First-principles data

formula  system  functional  remark  result
amorphous In-Ga-Zn oxide (In:Ga:Zn = 1:1:2)  O atom (bonded to 2 In, 1 Ga and 1 Zn; 3.94 Å from the defect) at an O vacancy (charge 0; the missing O was bonded to 1 In, 1 Ga and 2 Zn; nearest metals Zn at 1.6 Å, Zn at 1.7 Å, In at 2.1 Å, Ga at 2.9 Å and Ga at 3.7 Å)  r²SCAN  not checked against measurements; a learned potential made the glass; includes a lasting rearrangement of the glass; with the core hole its sign may differ  initial-state O 1s core-level binding energy shift relative to the O average in the defect-free film 0.18 eV; initial-state oxygen 1s core-electron binding energy minus that of the same atom without the defect -0.01 eV
low quartz (SiO₂)  selenium replacing oxygen, charge +1, spin 1/2, about C1 symmetry  r²SCAN on HSE06 geometries  -  total spin-up minus spin-down population of the O atoms 0.22 electrons; total spin-up minus spin-down population of the Se atoms 0.78 electrons; total spin-up minus spin-down population of the Si atoms -0.01 electrons
SiH₂F(ads) → SiH₂(ads) + F(ads) on the Mo(321) surface  -  RPBE//rev-vdW-DF2  not checked against measurements  ΔE of reaction with adsorbates at infinite separation -0.35 eV
gas-phase dissociative electron attachment e⁻ + SiF3(acac) → SiF3⁻ + acac  acac: acetylacetonato  r²SCAN-D4//ωB97X-D3(BJ)  not checked against measurements  thermochemical threshold E_th(0 K) 2.44 eV
solution-phase exchange [MoF₆(OH)]⁻ + HF ⇄ [MoF₇]⁻ + H₂O (solvent: water)  -  DLPNO-CCSD(T)/CBS//B3LYP-D4 plus ωB97M-V/SMD solvation with no outer waters  not checked against measurements, and ωB97M-V/SMD's mean absolute error on binding constants is 8.1 log units  common logarithm of the reaction equilibrium constant at 25 °C -0.3
gas-phase reaction HF + cyclo[OSiH2OSiH2] → HOSiH2OSiH2F  second reactant: a molecular model of a siloxane ring of two Si; surface modeled: silica  PBE0-D3(BJ)//ωB97X-D3(BJ)  not checked against measurements  activation enthalpy at 298 K relative to the separated reactants on the singlet surface 21.3 kJ/mol
a free-standing (110) film of 6 cation layers cut from tetragonal (P42/nmc) HfO2  indexed on a 3.6 × 3.6 × 5.2 Å cell, at -3% biaxial strain, bare  r²SCAN+rVV10  not checked against measurements; it may have no barrier to the lower form; only metastable  average bond length of 2-fold coordinated surface O 2.01 Å; average Bader charge of 2-fold coordinated surface O -1.26 e; average bond length of 4-fold coordinated surface O 2.20 Å; average Bader charge of 4-fold coordinated surface O -1.32 e
the gas-phase dissociative electron attachment e⁻ + TiCp → Ti + Cp⁻  -  B2GP-PLYP-D3(BJ)//ωB97X-D3(BJ)  not checked against measurements; a ground state's spin is unsure  thermochemical threshold E_th(0 K) 1.66 eV